Computed values

Co4Cu3NiP4 [I-42m]
functional: vdW-DF2
remark: doubtful: it includes the strain energy of another functional's geometry
alloy formation enthalpy from the P4/nmm parent compounds CoNiP and CoCuP: 6.121 meV/atom